Crystal & Symmetry & System & Method & ΔE vs. Cc order [meV atom⁻¹] \\
\hline
Hg2MgS3 & Cm & Imm2-ordered & SevenNet-l3i5 (machine-learned potential) & -0.059 \\
Hg3SeTe2 & Cm & Imm2-ordered & r²SCAN & 0.490 \\